We ran LDA on a free-standing 2D crystal of HPbOI in C2/m, no. 12 (2 layers) and found that its E_vac − E_CBM is 3.93 eV. We ran PBEsol on Cs₂TiF₄Cl₂ (010) in C2/m, no. 12 (6.9 Å film) and found that its E_vac − E_CBM is 3.48 eV. We ran PBEsol on PtGeS (100) in Pca2₁, no. 29 (8.8 Å film) and found that its E_vac − E_CBM is 4.74 eV. When Rb₂CdF₂Cl₂ (100) in I4/mmm, no. 139 (6.9 Å film) is calculated with r2SCAN+D3(BJ)-ATM, the E_vac − E_CBM is 1.90 eV. We ran r2SCAN on the (112̄0) facet of K₂PdNiH₆ (potassium palladium nickel hydride) in P3̄m1, no. 164 (5.6 Å film) and found that its E_vac − E_CBM is 1.68 eV. We ran mBEEF on the (001) surface of IrAsTe in P213 (12.3 Å film) and found that its E_vac − E_CBM is 4.79 eV. When CdSbP (100) in C2, no. 5 (4.4 Å film) is calculated with MS0, the E_vac − E_CBM is 3.43 eV. We ran PBEsol on the (100) surface of SrTiN2 in P4/nmm (5.8 Å film) and found that its E_vac − E_CBM is 1.89 eV. We ran HSE12+SOC on the (112̄0) facet of CsHgBiF₆ (cesium mercury bismuth fluoride) in P312, no. 149 (9.4 Å film) and found that its E_vac − E_CBM is 2.81 eV. We ran vdW-DF-cx on the (11-20) surface of InSbTe2 in R3m (10.7 Å film) and found that its E_vac − E_CBM is 4.09 eV. We ran rVV10 on a (101̄0) slab of AlSiO₃ (about 8 Å thick (on the ordered crystal's own axes), with S for the outermost O) and found that its E_vac − E_CBM is 2.80 eV. We ran LDA on α-calcium fluoride (311) (9.8 Å film) and found that its E_vac − E_CBM is 1.83 eV. When a (11-20) film of HfTe (about 7 Å thick, with Se for the outermost Te) is calculated with r2SCAN, the E_vac − E_CBM is 3.44 eV. When PbSn₂SSe₂ (110) in I4/mmm, no. 139 (5.9 Å film) is calculated with HSE06, the E_vac − E_CBM is 2.92 eV. We ran r2SCAN+rVV10 on a free-standing 2D crystal of Bi₅SbSe₃Te₆ (remark: doubtful) and found that its E_vac − E_CBM is 4.71 eV. When the (11-20) surface of La2Pt2SbP in P3m1 (6.6 Å film) is calculated with PBEsol, the E_vac − E_CBM is 3.74 eV. We ran mTASK on a (010) slab of HCdOF (about 11 Å thick (on the ordered crystal's own axes)) and found that its E_vac − E_CBM is 2.33 eV. When a free-standing 2D crystal of TaMoReSe₆ (tantalum molybdenum rhenium selenide) in Cm, no. 8 (1 layer) is calculated with rVV10, the E_vac − E_CBM is 4.28 eV. When the (010) facet of InAl₂Sb₃ (indium aluminum antimonide) in Imm2, no. 44 (6.7 Å film) is calculated with HSE03, the E_vac − E_CBM is 4.69 eV. We ran r2SCAN on Cd₃ZnS₂Te₂ (112̄0) in P3m1, no. 156 (8.5 Å film) and found that its E_vac − E_CBM is 3.82 eV. When the (101̄0) facet of Cs₃AuO (cesium auride oxide) in P6₃/mmc, no. 194 (6.7 Å film) is calculated with r2SCAN, the E_vac − E_CBM is 1.16 eV. We ran optB88-vdW on a free-standing 2D crystal of ZrPt₂Se₅Te in Cm, no. 8 (3 layers) (remark: doubtful) and found that its E_vac − E_CBM is 4.52 eV. When a free-standing 2D crystal of ScTaS₄ (scandium tantalum sulfide) in P2/m, no. 10 (3 layers) is calculated with HSE06+D3, the E_vac − E_CBM is 5.87 eV. We ran PBEsol on the (110) surface of LiZrRhSn in F-43m (4.5 Å film) and found that its E_vac − E_CBM is 3.17 eV.